With r2SCAN+rVV10, we obtain for a surface Ir atom (bonded to O and 9 Ir, and to N of the adsorbate; 1.1 Å below the adsorbate-free surface's top heavy atom; one of 2 alike) beside intact adsorbed NH on Ir(111)-(2×2) with 0.25 ML of O in fcc sites (θ = 0.98 nm⁻²) a bonded Ir–O distance of 2.06 Å, a shortest Ir-Ir bond distance of 2.66 Å, a largest bond length d(Ir–Ir) of 2.87 Å and a bond length between surface Ir and adsorbate N of 2.01 Å.

Calculations on a defect pair of Zr substituting for Hf and Al substituting for Hf (Zr_Hf–Al_Hf) in baddeleyite-type hafnium(IV) oxide (charge -1, atom: Al with 6 O at 1.85 to 2.11 Å, part of the defect) with HSE06 ΔSCF on r2SCAN geometries (remark: such values missed their lab check, which had only other elements) yield an Al 2p BE shift referenced to the aluminum-on-hafnium defect with charge -1 of 0.01 eV.

With HSE06, we obtain for a defect pair of Zn substituting for Al and Mg substituting for Al (Zn_Al–Mg_Al) in AlN (aluminium nitride) (ground-state configuration in each charge state) (remark: not checked against measurements) a change in defect formation energy at -1.5% volumetric strain under hydrostatic deformation, charge state -1, Fermi level at the VBM of 174 meV, a change in defect formation energy at +1.5% volumetric strain under hydrostatic deformation, charge state -1, Fermi level at the VBM of -175 meV, an E_form(ε_biax = -2%) − E_form(ε_biax = 0), (001) plane, q = -1, EF = EV of 633 meV, an E_form(ε_biax = +2%) − E_form(ε_biax = 0), (001) plane, q = -1, EF = EV of -682 meV, a strain-induced shift in formation energy for the lowest-energy defect orientation, uniaxial stress along [100], -1% strain, q = -1, EF = E_VBM of 117 meV and a strain-induced shift in formation energy for the lowest-energy defect orientation, uniaxial stress along [100], +1% strain, q = -1, EF = E_VBM of -127 meV.

With r2SCAN, we obtain for a H interstitial (H_i) in cuprite (red copper oxide) (charge 0, D2d symmetry, local vibrational mode: the highest of 2 found about its light atoms) a H→D isotope shift of the defect's harmonic vibrational frequency of -307.9 cm⁻¹ and a harmonic isotopic frequency ratio ω_H/ωD (D substituted for the H atom of the defect) of 1.379.